Computed values

## gaseous BCl2(NHtBu), name: (tert-butylamino)dichloroborane
ωB97X-D3(BJ) results
Hirshfeld charge on B: 0.16 e
algebraically smallest Hirshfeld charge of an individual chlorine atom: -0.11 e
Hirshfeld charge of the most positive chlorine atom: -0.08 e
Hirshfeld charge on the tert-butylamido ligand: 0.03 e

## gaseous BCl3(SMe2), name: trichloro(dimethyl sulfide)boron
ωB97X-D3(BJ) results
Hirshfeld charge on B: 0.04 e
Hirshfeld net atomic charge on each chlorine: -0.15 e
Hirshfeld charge on the dimethyl sulfide ligand: 0.41 e

## gaseous B(vinyl)2⁻, triplet, anion of: divinylboron
ωB97X-D3(BJ) results
Hirshfeld charge on B: 0.01 e
Hirshfeld charge on each vinyl ligand: -0.51 e
Hirshfeld spin population on the B atom: 0.62
Hirshfeld spin population on each vinyl ligand: 0.69

## gaseous BHI2⁻, doublet, anion of: diiodoborane
ωB97X-D3(BJ) results
Hirshfeld charge on B: -0.23 e
Hirshfeld charge on H: -0.12 e
Hirshfeld net atomic charge on each iodine: -0.33 e
Hirshfeld spin population on the B atom: 0.69
Hirshfeld spin population on the H atom: 0.05
Hirshfeld spin population per I atom: 0.13

## gaseous BMe(OtBu), name: (tert-butoxo)(methyl)boron
ωB97X-D3(BJ) results
Hirshfeld charge on B: 0.11 e
total Hirshfeld charge of the methyl group: -0.06 e
Hirshfeld charge on the tert-butoxide ligand: -0.05 e
Hirshfeld spin population on the B atom: 0.70
CH3 spin population (Hirshfeld): 0.13
Hirshfeld spin density on the OtBu ligand: 0.17

## gaseous BMe2(OCH2CF3)⁺, doublet, cation of: dimethyl(2,2,2-trifluoroethoxy)borane
ωB97X-D3(BJ) results
Hirshfeld charge on B: 0.33 e
lowest Hirshfeld charge on a single methyl ligand: 0.22 e
most positive methyl ligand charge (Hirshfeld): 0.28 e
Hirshfeld charge on the 2,2,2-trifluoroethoxo ligand: 0.17 e
Hirshfeld spin population on the B atom: 0.16
lowest spin population on any one methyl ligand from Hirshfeld analysis: 0.26

## gaseous B(SMe)3, name: tris(methanethiolato)borane
ωB97X-D3(BJ) results
Hirshfeld charge on B: 0.01 e
Hirshfeld charge on each methanethiolato ligand: 0.00 e

## gaseous BMe2(AsH3), name: (arsine)dimethylboron
ωB97X-D3(BJ) results
remark: the neutral has a lower form
Hirshfeld charge on B: -0.01 e
Hirshfeld charge per methyl ligand: -0.11 e
Hirshfeld charge on the arsine ligand: 0.23 e
Hirshfeld spin population on the B atom: 0.44
spin population (Hirshfeld) of each Me ligand: 0.08
Hirshfeld spin population on the arsine ligand: 0.39

## gaseous B(SH)3⁺, doublet, cation of: tris(sulfanyl)borane
ωB97X-D3(BJ) results
Hirshfeld charge on B: 0.10 e
least positive Hirshfeld charge on one sulfanyl ligand: 0.21 e
most positive Hirshfeld charge on one sulfanyl ligand: 0.35 e
Hirshfeld spin population on the B atom: 0.02
lowest Hirshfeld spin population on one sulfanyl ligand: -0.01
highest Hirshfeld spin population on one sulfanyl ligand: 0.52

## gaseous BEt2Cl, name: chlorodiethylborane
ωB97X-D3(BJ) results
Hirshfeld charge on B: 0.19 e
Hirshfeld charge per ethyl ligand: -0.04 e
Hirshfeld charge on Cl: -0.10 e

## gaseous BOCl2⁺, singlet, rearranged, cation of: dichlorooxoboron
ωB97X-D3(BJ) results
Hirshfeld charge on B: 0.52 e
Hirshfeld charge on O: -0.11 e
algebraically smallest Hirshfeld charge of an individual chlorine atom: 0.27 e
Hirshfeld charge of the most positive chlorine atom: 0.33 e

## gaseous BOF⁺, doublet, cation of: fluorooxoboron
ωB97X-D3(BJ) results
Hirshfeld charge on B: 0.82 e
Hirshfeld charge on O: 0.11 e
Hirshfeld charge on F: 0.07 e
Hirshfeld spin population on the B atom: 0.09
Hirshfeld spin population on the O atom: 0.88
Hirshfeld spin population on the F atom: 0.03

## gaseous BH2Br⁻, doublet, anion of: bromoborane
ωB97X-D3(BJ) results
Hirshfeld charge on B: -0.33 e
Hirshfeld net atomic charge on each hydrogen: -0.14 e
Hirshfeld charge on Br: -0.38 e
Hirshfeld spin population on the B atom: 0.76
Hirshfeld spin population per H atom: 0.06
Hirshfeld spin population on the Br atom: 0.12

## gaseous BMe2(OEt), name: ethoxydimethylborane
ωB97X-D3(BJ) results
Hirshfeld charge on B: 0.22 e
Hirshfeld charge per methyl ligand: -0.07 e
q_Hirshfeld(OEt): -0.07 e

## gaseous BH2(NHtBu), name: (tert-butylamino)borane
ωB97X-D3(BJ) results
Hirshfeld charge on B: 0.10 e
Hirshfeld charge on each terminal H atom bonded to the central B: -0.07 e
Hirshfeld charge on the tert-butylamido ligand: 0.04 e

## gaseous BOF⁻, doublet, anion of: fluorooxoboron
ωB97X-D3(BJ) results
remark: the ion is at best metastable
Hirshfeld charge on B: -0.16 e
Hirshfeld charge on O: -0.57 e
Hirshfeld charge on F: -0.27 e
Hirshfeld spin population on the B atom: 0.77
Hirshfeld spin population on the O atom: 0.12
Hirshfeld spin population on the F atom: 0.11

## gaseous BHFCl, name: chlorofluoroborane
ωB97X-D3(BJ) results
Hirshfeld charge on B: 0.25 e
Hirshfeld charge on H: -0.04 e
Hirshfeld charge on F: -0.14 e
Hirshfeld charge on Cl: -0.07 e

## gaseous B(SH)3⁻, doublet, anion of: tris(sulfanyl)borane
ωB97X-D3(BJ) results
remark: the ion is at best metastable
Hirshfeld charge on B: -0.19 e
least positive Hirshfeld charge on one sulfanyl ligand: -0.29 e
most positive Hirshfeld charge on one sulfanyl ligand: -0.25 e
Hirshfeld spin population on the B atom: 0.57
lowest Hirshfeld spin population on one sulfanyl ligand: 0.13
highest Hirshfeld spin population on one sulfanyl ligand: 0.17

## gaseous BBr3(SMe2), name: tribromo(dimethyl sulfide)boron
ωB97X-D3(BJ) results
Hirshfeld charge on B: -0.01 e
Hirshfeld net atomic charge on each bromine: -0.13 e
Hirshfeld charge on the dimethyl sulfide ligand: 0.41 e

## gaseous BMe3(OH2)⁻, doublet, in loosely held pieces, anion of: aquatrimethylboron
ωB97X-D3(BJ) results
remark: the ion is at best metastable
Hirshfeld charge on B: 0.02 e
Hirshfeld spin population on the B atom: 0.03

## gaseous BCl3(NH3)⁻, doublet, in loosely held pieces, anion of: amminetrichloroboron
ωB97X-D3(BJ) results
remark: the ion is at best metastable
Hirshfeld charge on B: -0.12 e
Hirshfeld net atomic charge on each chlorine: -0.26 e
Hirshfeld spin population on the B atom: 0.67
Hirshfeld spin population per Cl atom: 0.11

## gaseous B(CH2Ph)Cl2, name: (benzyl)dichloroborane
ωB97X-D3(BJ) results
Hirshfeld charge on B: 0.17 e
Hirshfeld charge on the benzyl ligand: -0.03 e
Hirshfeld net atomic charge on each chlorine: -0.07 e

## gaseous BF3(thf), name: trifluoro(tetrahydrofuran)boron
ωB97X-D3(BJ) results
Hirshfeld charge on B: 0.25 e
algebraically smallest Hirshfeld charge of an individual fluorine atom: -0.22 e
Hirshfeld charge of the most positive fluorine atom: -0.21 e
Hirshfeld charge on the tetrahydrofuran ligand: 0.38 e

## gaseous BCl2(OEt)⁻, doublet, anion of: dichloro(ethoxy)borane
ωB97X-D3(BJ) results
remark: the ion is at best metastable
Hirshfeld charge on B: -0.07 e
Hirshfeld net atomic charge on each chlorine: -0.31 e
q_Hirshfeld(OEt): -0.31 e
Hirshfeld spin population on the B atom: 0.69
Hirshfeld spin population per Cl atom: 0.11
Hirshfeld ρ_spin(OEt): 0.09